β-Ga2O3 in C2/m, Ag on Ga's site, on the Ga site with 6 O neighbours at a mean 2.00 Å, net spin 2 μB at charge 0 and 1 μB at charge -1
functional: r²SCAN + one-dimensional multiphonon theory with HSE06 coupling
remark: from an extrapolated curve; depends on where the coupling is taken; such values missed their lab check badly, and real capture can be far faster
direct multiphonon capture cross-section at 300 K (electron capture at charge 0): 4e-16 cm²

silicon, substitutional aluminum impurity complexed with chromium in an interstitial position, charge +1, spin 2, about Cs symmetry, nucleus: Si with 4 Si at 2.33 to 2.36 Å, 4.86 Å from the atom with the most spin, mean of 2 alike
functional: r²SCAN on HSE06 geometries
net spin on the atom (in its Voronoi cell): 0.010 electrons